First-principles data

rhombohedral LaAlO$_3$, Cr substitutional on Al, energetically preferred configuration in each charge state; DFT-r2SCAN (remark: rough, as the host's stress is far from linear; the supercell may bias an open shell's anisotropy; not checked against measurements); dE_f/dε_∥ ((001) biaxial strain, tension positive, charge state +1, E$_F$ = E$_{VBM}$): -45 meV/%; strain derivative of the defect formation energy for uniaxial stress along [100] (tensile strain positive), charge state +1, E$_F$ at the VBM, minimum over defect orientations: -17 meV/%; maximum strain derivative of the defect formation energy over orientations, uniaxial tension along [100], charge state +1, Fermi level at the VBM: 1 meV/%